V2MgO2F8 in C2/m was studied in SevenNet-l3i5+D3(BJ) (machine-learned potential), where its bulk modulus equals 24 GPa.
Within PBEsol, Mg2CaK2Te4 in C2/m is found to have a bulk modulus of 20 GPa.
W7Ti2 in P-3m1 was studied in MACE-MPA-0 (machine-learned potential), where its bulk modulus equals 296 GPa.
Within PBEsol, chalcopyrite AgAlSe2 in I-42d is found to have a bulk modulus of 62 GPa.
Within PBEsol, BaCaMo2O8 in I-4 is found to have a bulk modulus of 70 GPa.
Within MACE-MPA-0 (machine-learned potential), SnSr6O8 in Fm-3m is found to have a bulk modulus of 83 GPa.
Cu2VMoGe4 in P4mm was studied in PBEsol, where its bulk modulus equals 158 GPa.
HfBC in P63/mmc was studied in PET-OMat-S (machine-learned potential), where its bulk modulus equals 230 GPa.
As3PO4F4 in P1 was studied in r²SCAN+D3(BJ), where its bulk modulus equals 14 GPa.
GaAlS5 in I-4 was studied in PBEsol, where its bulk modulus equals 30 GPa.
KRhSe2 in R3m was studied in PET-OMAD-S (machine-learned potential), where its bulk modulus equals 56 GPa.
ZnCoSi in P21/m was studied in PBEsol, where its bulk modulus equals 134 GPa.
L12 Rh3V was studied in PET-OMAD-S (machine-learned potential), where its bulk modulus equals 267 GPa.
Within PBEsol, TlK2AsBr6 in R3 is found to have a bulk modulus of 17 GPa.
Within SOGGA11, PbHgCs2Se4 in I-4 is found to have a bulk modulus of 14 GPa.
GaY2 in I4/mmm was studied in PBEsol, where its bulk modulus equals 58 GPa.
SnHgSe2 in P4/mmm was studied in SevenNet-l3i5 (machine-learned potential), where its bulk modulus equals 50 GPa.
HfTiMoZn in F-43m was studied in PET-OMat-S (machine-learned potential), where its bulk modulus equals 136 GPa.
Li2MgGeSeS3 in P1 was studied in PBEsol, where its bulk modulus equals 39 GPa.
Within PBEsol, SbAs3N4O4 in P1 is found to have a bulk modulus of 34 GPa.
Within PET-OMat-S (machine-learned potential), ZnAgCaSi2 in I-4m2 is found to have a bulk modulus of 72 GPa.
CdCs2Cl3I in I4mm was studied in PET-MAD-S 1.6 (machine-learned potential), where its bulk modulus equals 16 GPa.
Within PBEsol, ordered Sr0.5Ca0.5NiC in Fmmm is found to have a bulk modulus of 97 GPa.
Within PET-OMat-S+D3(BJ) (machine-learned potential), ordered Na0.25Li0.75CuS in C2/m (remark: doubtful: it relaxed to a cell whose proportions differ from the given one's by over 8%) is found to have a bulk modulus of 65 GPa.